Simulation summary

- Er1 I6 K1 Sn1 (P312): r²SCAN+rVV10 VB1–VB2 splitting 0.58 eV
- H3 Sb1 Y2 (C2/m): r2SCAN meta-GGA VB1–VB2 splitting 0.30 eV
- Co1 Ir1 Y6 (Pmc2_1): r2SCAN meta-GGA N(EF) with SOC 0.94 per eV per atom, cohesive energy including spin-orbit coupling 4.75 eV per atom
- Ga4 Ni4 Y3 (Immm): r2SCAN meta-GGA E_form -0.58 eV per atom
- Ni7Rh (Fm-3m): r2SCAN meta-GGA absorptive part of the interband relative permittivity at 3 eV 10, absorptive part of the interband relative permittivity at 5 eV 4.6
- Ag4 Ga5 Mg2 (Immm): r2SCAN meta-GGA 450 nm reflectance 75 %, 550 nm reflectance 76 %, 633 nm reflectance 74 %, 650 nm reflectance 73 %
- H6 Ir1 Li1 Na2 (P-3m1): r2SCAN meta-GGA me* 0.60 m₀
- orthorhombic BeSiN2 (Pna21): r2SCAN meta-GGA VB1–VB2 splitting 0.00 eV